Computed values

orthorhombic MgPt₃O₆ (Cmmm) by DFT (r2SCAN) → position of the strongest infrared absorption band 631 1/cm, IR intensity of the most intense mode 1661 km/mol, combined IR intensity of all vibrational modes 4241 km/mol, largest ωLO among the polar modes 737 1/cm